FrB3O5 [P41]; r²SCAN; calculated density 3.93 g/cm^3; decomposition energy ΔE_d (compound minus competing phases) 25 meV per atom
LiBe3AlS5 [P1]; r2SCAN, of the electrons alone; refractive index n 2.153; linear birefringence 0.013